{"compound": "Ba2ZnWO6", "space_group": "Fm-3m", "method": "HSE06", "electronic permittivity": 4.31, "lowest optical vibration at Γ [cm⁻¹]": 116, "highest vibration at Γ, with the longitudinal shift [cm⁻¹]": 837}
{"compound": "In₂LiSbO₆", "space_group": "Pmn2₁", "method": "r2SCAN", "density [g/cm³]": 6.18, "energy above competing phases [meV/atom]": -13, "cohesive energy [eV/atom]": 4.46}
{"compound": "SnAuNa", "space_group": "Pnma", "method": "r2SCAN", "width of the hyperbolic range of photon energy [eV]": 0.00, "chroma C*": 4, "lightness L*": 82, "redness a*": -2, "yellowness b*": 3, "least plasma energy over polarisations [eV]": 3.23}
{"compound": "Au₃AgRbCs₃", "space_group": "R3̄m", "method": "r²SCAN+rVV10", "magnetic moment [μB per atom]": 0.00}
{"compound": "BiNaTe₂", "space_group": "I4₁/amd", "method": "r²SCAN+rVV10", "volume [Å³ per atom]": 31.8}
{"compound": "Ca₂LiSi₂", "space_group": "P4/mbm", "method": "linear response in r²SCAN", "electron-phonon coupling λ": 0.21}
{"compound": "TaWSe2S2", "space_group": "P-6m2", "method": "r2SCAN", "magnetic moment [μB per atom]": 0.00}
{"compound": "tetragonal Pb₂CsCl₅", "space_group": "I4/mcm", "method": "r2SCAN", "electronic permittivity by r2SCAN": 3.79}
{"compound": "L12 NbZn3", "space_group": "Pm-3m", "method": "r2SCAN", "phonon-limited resistivity at 300 K along the best direction in r2SCAN [μΩ cm]": 11.73, "ratio of the highest to the lowest resistivity by direction in r2SCAN": 1, "phonon-limited resistivity at 77 K by Ziman's formula [μΩ cm]": 1.61, "rise of the phonon-limited resistivity with temperature at 300 K in r2SCAN [% per K]": 0.37, "Drude lifetime of the electrons at 300 K in r2SCAN [fs]": 19.6, "plasma energy in r2SCAN [eV]": 4.61}
{"compound": "SnAs₄", "space_group": "R3̄m", "method": "rev-vdW-DF2", "volume [Å³ per atom]": 21.8}
{"compound": "NbOI₂", "space_group": "C2", "method": "r2SCAN", "density-of-states mass of the electrons [mₑ]": 2.23, "electron mass in the lightest direction [mₑ]": 0.38, "electron mass in the heaviest direction [mₑ]": 10.39, "electrons' distance to the next band at their edge [eV]": 0.54, "density-of-states mass of the holes [mₑ]": 4.90, "hole mass in the lightest direction [mₑ]": 1.15}
{"compound": "MgPo₆Te₂", "space_group": "P4/nmm", "method": "r2SCAN", "formation energy [eV per atom]": -0.18}